First-principles data

rev-vdW-DF2 gives Ge3 O8 Pb5 in Cm, no. 8 a mean atomic volume of 18 A^3/atom.

As measured, unstrained PbCl2 (orthorhombic, Pnma) has a band gap of 4.86 eV (5 K, from n=1 and n=2 excitons, assumed hydrogenic, exciton series). GW (G₀W₀@PBEsol) gives PbCl<sub>2</sub> (lead(II) chloride) in Fm-3m, no. 225 (+1.5% uniaxial strain along [110]) a theoretical E<sub>gap</sub> of 4.5 eV.

MACE-MPA-0 (machine-learned potential) predicts that In1 N3 Y2 in P-3m1, no. 164 has a compression modulus of 154 GPa.

PBE+U predicts that K1 Mn2 Na2 O4 in Cmcm, no. 63 has a lattice constant a of 6.001 angstrom, a lattice constant b of 8.839 angstrom and a c of 10.81 angstrom.

MACE-MPA-0 (machine-learned potential) gives HfNbO4 in R-3m a compression modulus of 273 GPa.

SevenNet-l3i5 (machine-learned potential) gives Cd1 Mg1 O3 Zn1 in Cm, no. 8 a formation energy from the elements of -1.7 eV atom⁻¹.

DFT-PBEsol gives Nd2 O4 Pt1 in Cmmm, no. 65 (on the lattice of Nd2NiO4) a magnetic moment of 0.0 μ_B/atom.

Measurements on MoSe2 (P63/mmc) find an electron mass of 0.8 m_e (monolayer). DFT (LDA) gives 3R-molybdenum diselenide (+1.5% biaxial strain in the (0001) plane, other dimensions held) an average electron effective mass of 0.60 mₑ.